HSE predicts that NpSr2Cs3O6 (space group C2/m, No. 12) has a computed band gap of 2.98 eV. HSE gives C14H6Cl2F4N6 (space group P21/c, No. 14) a computed band gap of 2.66 eV. HSE gives ErPmNa2Te4 (space group P2/m, No. 10) (remark: 4f levels left out) a computed band gap of 1.73 eV. HSE gives Na2BaAs4 (space group C2/c) a computed band gap of 0.59 eV.